DFT results

formula; case; functional; remark; Ea(molecular desorption, 250 °C) in the Arrhenius rate law [eV]; log10 of the pre-exponential factor for molecular desorption in s⁻¹ at 250 °C; log10[k_des,mol (s⁻¹)] at 150 °C; log10[k_des,mol (s⁻¹)] at 250 °C; log10[k_des,mol (s⁻¹)] at 350 °C; log10[k_des,mol (s⁻¹)] at 450 °C
TiN(111), with a full layer of O in the places of the next N, and H on one O in three; (1,3-cyclohexadiene)(p-cymene)ruthenium adsorbed, 0.93 nm² cell; transition-state theory on r2SCAN+rVV10; "not checked against measurements; crowded by its periodic images"; 1.24; 18.4; 3.6; 6.4; 8.3; 9.7